monoclinic hafnium oxide, Sn–vacancy complex (Sn_Hf–Vac_O), O site, CN = 3 (Hf), d_avg = 2.08 Å, M = 0 μB (q = +2), 1 μB (q = +1), metastable at q = +2 by HSE06 (remark: one charge is never the lowest (negative U); such values missed their lab check) => PL FWHM (0 K, electron capture, initial charge +2) 0.53 eV
silicon-I, Re at a substitutional site (Re_Si), total spin moment of 1 μB in the 0 charge state and 0 μB in the -1 charge state by DD-r2SCAN (remark: such values missed their lab check) => PL FWHM (0 K, electron capture, initial charge 0) 0.10 eV, emission bandwidth at 0 K for hole capture by a center of charge -1 0.10 eV
4H-silicon carbide, F–vacancy complex (F_C–Vac_Si), Si_h–C_k site pair, total magnetization 1 μ_B (q = +2) and 2 μ_B (q = +1) by HSE06 (remark: may be a broken-symmetry spin state; such values missed their lab check) => PL FWHM (0 K, electron capture, initial charge +2) 0.34 eV, emission bandwidth at 0 K for hole capture by a center of charge +1 0.34 eV
α-alumina, C in an interstitial position (C_i), total spin moment of 1 μB in the -1 charge state and 0 μB in the -2 charge state by DD-r2SCAN (remark: such values missed their lab check) => PL FWHM (0 K, electron capture, initial charge -1) 0.70 eV, emission bandwidth at 0 K for hole capture by a center of charge -2 0.68 eV
β-Si3N4 (space group P63/m), Sb on N's site, on the N site with 3 Si neighbours at a mean 1.74 Å, net spin 1 μB at charge +1 and 0 μB at charge 0 by r2SCAN (remark: it has rearranged away from the named sites; one charge is never the lowest (negative U); such values missed their lab check) => PL FWHM (0 K, electron capture, initial charge +1) 0.56 eV
α-quartz silica, Mg–Sn complex (Mg_Si–Sn_Si), spin magnetic moments of 1 and 0 μB in charge states -1 and -2, respectively, metastable in charge state -2 by HSE06 (remark: such values missed their lab check) => PL FWHM (0 K, electron capture, initial charge -1) 0.67 eV, emission bandwidth at 0 K for hole capture by a center of charge -2 0.52 eV
monoclinic ZrO2 (space group P21/c), S on O's site, on the O site with 3 Zr neighbours at a mean 2.09 Å, net spin 0 μB at charge +6 and 1 μB at charge +5, in a metastable form at charge +5 by DD-r2SCAN (remark: it has rearranged away from the named sites; one charge is never the lowest (negative U); an unsure charge correction; the host also self-traps holes; such values missed their lab check) => emission bandwidth at 0 K for hole capture by a center of charge +5 0.56 eV
diamond-cubic Ge (space group Fd-3m), Co on Ge's site, net spin 1 μB at charge 0 and 2 μB at charge -1 by r2SCAN (remark: may be a broken-symmetry spin state; depends on the cell's size; such values missed their lab check) => emission bandwidth at 0 K for hole capture by a center of charge -1 0.03 eV
zinc-blende Si0.5Ge0.5, Ga–vacancy complex (Ga_Si–Vac_Si), ordered-alloy cell, N↑ − N↓ equivalent to 1 μB with defect charge -2 and 0 μB with defect charge -3 by r2SCAN (remark: the same atoms are lower as another defect; the pair isn't bound at some charges; one charge would lose its carrier to a band; such values missed their lab check) => emission bandwidth at 0 K for hole capture by a center of charge -3 0.08 eV
IGZO (space group P2/m, #10), S-for-O substitution (S_O), with an ordered cation distribution, O site with local environment 2 Ga + 2 Zn, mean neighbour distance 1.99 Å, net spin moment 1 μB when the charge is +3 and 0 μB when it is +2, in a metastable geometry when it is +3 by HSE06 (remark: one charge is never the lowest (negative U); an unsure charge correction; such values missed their lab check) => PL FWHM (0 K, electron capture, initial charge +3) 0.42 eV
wurtzite gallium nitride (space group P6_3mc, #186), Ru-for-Ga substitution (Ru_Ga), spin magnetic moments of 3 and 4 μB in charge states 0 and -1, respectively, metastable in charge state 0 by HSE06 (remark: a lower electronic state was found; the spin is unsure; such values missed their lab check) => emission bandwidth at 0 K for hole capture by a center of charge -1 0.34 eV
wurtzite AlN (space group P63mc), Ni on Al's site, net spin 2 μB at charge +1 and 3 μB at charge 0 by DD-r2SCAN (remark: such values missed their lab check) => PL FWHM (0 K, electron capture, initial charge +1) 0.51 eV